{"formula": "L12 TaCo3", "xc": "PET-OMAD-S (machine-learned potential)", "longitudinal sound velocity v_l (polycrystalline) [km s⁻¹]": 5.886, "polycrystalline shear wave velocity [km s⁻¹]": 3.378, "elastic Debye temperature θ_D [K]": 494.3}
{"formula": "zirconium ditelluride", "sg": "Cmce", "xc": "r2SCAN+D3(BJ)", "density of electronic states g(E) within roughly 0.4 eV on either side of the Fermi level [states/eV per atom]": 0.229}